First-principles data

Crystal	Space group	System	Theory	Remark	Result
2H-YCuO2	P63/mmc	Cu migration by the interstitial mechanism, charge: 1, path: the easiest	r2SCAN on a learned potential's paths	-	migration energy barrier 0.34 eV
beta-N4Si3	P6_3/m	vacancy–Si complex (Vac_N–Si_N)	r2SCAN meta-GGA	Si_N–v_N(-4) may not be converged; at or just beyond a band edge in HSE06	(-3/-4) charge transition level above the VBM 5.11 eV
zircon-type HfO4Si	-	vacancy–F complex (Vac_Hf–F_O)	HSE06 hybrid DFT	F_O–v_Hf(-5) has rearranged away from the named sites; the host may rearrange around F_O–v_Hf(-5); F_O–v_Hf(-5) may not be converged; the host may rearrange around F_O(-1); v_Hf(-4) may not be converged	binding energy of the complex ((F_O–Vac_Hf)^-5 formed from F_O^-1 + Vac_Hf^-4, positive means attraction) -0.45 eV
wurtzite AlN	-	Ga–Ca complex (Ga_Al–Ca_Al)	r2SCAN meta-GGA	-	lowest calculated energy vs. the NN pair (charge -1, separation 4.37 Å) -0.05 eV
rhombohedral Nb6Zn7	R-3m	Nb–Zn antisite pair, charge: 0	r2SCAN meta-GGA	-	total energy change on exchanging the positions of two nearby atoms 1.43 eV
(001) triclinic LuO6V2 surface	P-1	O termination above O and V, from the bulk band edges	r2SCAN+U	-	EA 4.54 eV
trigonal InSe3Si	P-31m	Se vacancy defect, in the growth that favours it most	r2SCAN+rVV10 with HSE06 band edges	-	ΔHf (EF = E_VBM + Eg/2) 1.51 eV
SrPd3Al2	P6/mmm	(10-11) surface, ending in Al over Pd and, on the other side, ending in SrPd2 over Al	r2SCAN meta-GGA	-	averaged surface energy E_surf 1.37 J/m2; mean tensile surface stress τ (in-plane average) 0.8 N/m
monoclinic ClInS4Sb2	C2/m	Sn-for-In substitution, in the growth that favours it most	r2SCAN+rVV10 with HSE06 band edges	-	defect formation energy of the +1 charge state for EF at the valence band edge -1.11 eV; defect formation energy of the -1 charge state for EF at the valence band edge 1.92 eV
(010) orthorhombic In2Se surface	Pnnm	In termination above Se	r2SCAN+rVV10	-	surface energy 0.39 J/m2
(210) FeB-type CuYb surface	-	Cu termination above Yb	r2SCAN meta-GGA	-	work function Φ 3.17 eV
ZrF4	P21/c	Sb on Zr's site, in the growth that favours it most	r2SCAN with HSE06 band edges	-	ΔHf (EF = E_VBM + Eg/2) 0.76 eV
trigonal MoS4W	P-3m1	W vacancy defect	HSE06 hybrid DFT	-	(0/-1) charge transition level above the VBM 0.42 eV; (0/-1) charge transition level below the CBM 0.93 eV; (-1/-2) charge transition level above the VBM 0.99 eV; (-1/-2) charge transition level below the CBM 0.36 eV
(110) CsCl-type CoZr surface	-	CoZr termination above CoZr	r2SCAN meta-GGA	-	isotropic surface stress f (tensile positive) 3.1 N/m
fluorite-type NiSi2	-	vacancy-mediated Zn diffusion on the Ni sublattice	r2SCAN meta-GGA	In r2SCAN the search met a form with two or more host atoms on other elements' sites, 3.2 eV under the path's top	migration barrier for 3D percolation 3.55 eV; highest saddle-point energy for solute jumps 3.23 eV
monoclinic BiI5Sr4	C2/m	Fe-for-Sr substitution, site 4i at 0.5 0 0.76	r2SCAN+rVV10 with HSE06 band edges	-	(0/-1) charge transition level above the VBM 1.32 eV; (0/-1) charge transition level below the CBM 0.67 eV
monoclinic HfO2	P2_1/c	Cu–N complex (Cu_i–N_O)	HSE06 hybrid DFT	the host may rearrange around N_O–Cu_i(+6); N_O–Cu_i(+6) may not be converged; shallow levels aren't counted	maximum stable defect charge q 6 e
LaZnB5O10	P21/c	(001) surface, ending in BO (out of BO2) over O (out of BO2) and B	r2SCAN meta-GGA	-	Δz of surface B (positive away from the slab center) -0.75 angstrom; Δz of surface O (positive away from the slab center) 0.00 angstrom
In3AlSb4	P-43m	Al migration by the vacancy mechanism, charge: 3, path: the easiest	HSE06 on a learned potential's paths	-	migration barrier via the ion's own sites only 2.52 eV
zinc-blende GeSi	-	O–B complex (O_i–B_Ge), an ordered alloy	HSE06 hybrid DFT	-	binding energy of the complex ((B_Ge–O_i)^-1 formed from B_Ge^-1 + O_i^0, positive means attraction) 0.81 eV
monoclinic Ba6N2Rh	C2/m	-	r2SCAN+rVV10	-	exfoliation energy (E_exf) 38.1 meV Å⁻²; energy per atom required to isolate a layer from the bulk 188 meV/atom; exfoliation energy from a more stable stacking 39.6 meV Å⁻²; N(EF) of the monolayer 0.45 per eV per atom; monolayer work function 2.79 eV
cubic N12P6SZn4	I-43m	F-for-S substitution	DD-RSH-CAM	further charges may be stable	(+1/-1) charge transition level above the VBM 4.38 eV; (+1/-1) charge transition level below the CBM 2.46 eV; (-1/-3) charge transition level above the VBM 6.09 eV; (-1/-3) charge transition level below the CBM 0.76 eV
orthorhombic Cd4S3Se	Pmn2_1	F-for-S substitution, site 2a at 0 0.83 0.11	HSE06 hybrid DFT	-	(+1/0) charge transition level above the VBM 2.02 eV; (+1/0) charge transition level below the CBM 0.03 eV
Ba2TbNbO6	I4/m	(110) surface, ending in O over TbNbO2, from the bulk band edges	r2SCAN meta-GGA	4f levels left out	EA 2.08 eV